DFT results

| Compound | System | Method | Remark | n-type SBH difference between polarization states (away from minus toward the electrode) [eV] |
|---|---|---|---|---|
| wurtzite Al0.67Sc0.33N(0001) film sandwiched between two Pt(111) electrodes under short-circuit boundary conditions | 8 cation planes thick, ordered alloy with zigzag chains of the rarer cation, fcc Pt strained to fit the film, abrupt single-domain model, with Al in place of all the outermost cations at its top interface, at the bottom electrode | RPBE on r²SCAN+rVV10 geometries | the same calculation in r2SCAN+rVV10 missed its lab check; includes any change in the interface's bonding | -0.41 |